Calculated properties

formula, space group, case, theory, DOS near E_F (about ±0.4 eV) [states/eV per atom]
Sn3Si5, R3m, "neutral Si vacancy (site 2 of 5), 32-atom cell", optB88-vdW, 0.144
Zr3CN2, I4/mmm, -, LAK, 0.239
Hf2Mo2C3, #160, -, PBEsol, 0.445
Sn2Si2CGe3, #25, "Ga incorporated on the Sn sublattice (next to 2 C), with 25% gallium", PBEsol, 0.179